r²SCAN+rVV10 predicts that polar orthorhombic (Pca21) ZrO2 with Y on 6.25% of the cation sites and compensating vacancies on 1.56% of the O sites ((111) film at 0% biaxial strain, one quasi-random Zr30Y2O63 cell, lowest unconstrained path found for polarization reversal in 32 formula units) has a transition-state cell volume normalized per cation site of 34.21 Å3 and a theoretical bandgap (at the transition state) of 4.13 eV.